## Ge₆LaRu₄ in #121
r2SCAN results
states at the Fermi level: 0.47 per eV per atom

## AuPd₄Pt₂ in #12
r2SCAN results
states at the Fermi level: 1.45 per eV per atom

## Al₃CaCu in #107
r2SCAN results
states at the Fermi level: 0.34 per eV per atom

## Tl3Ce2VSe6 in C2/m
r2SCAN+rVV10 results
states at the Fermi level: 1.05 per eV per atom